First-principles data

| crystal | space group | case | functional | electronic DOS in a window of about ±0.2 eV centered on the Fermi energy [states/eV per atom] | spin polarisation near the Fermi level [%] | maximum site-projected spin moment [μB] |
|---|---|---|---|---|---|---|
| FePd2Pt5 | I4/mmm | at 1.5 GPa | DFT (LDA) | 1.131 | -11.84 | 3.130 |